1. wurtzite gallium nitride (P6_3mc), Sr_Ga center, charge +1, spin 1, about Cs symmetry, nucleus: Ga with 4 N at 1.92 to 1.96 Å, 1.96 Å from the atom with the most spin, mean of 2 alike: r²SCAN on HSE06 geometries (remark: the isotropic part lacks core polarization; in a test radical the isotropic part was over 25% off the all-electron value) isotropic ⁶⁹Ga hyperfine coupling a -43.8 MHz, axial ⁶⁹Ga hyperfine coupling b (A∥ = a + 2b) 1.08 MHz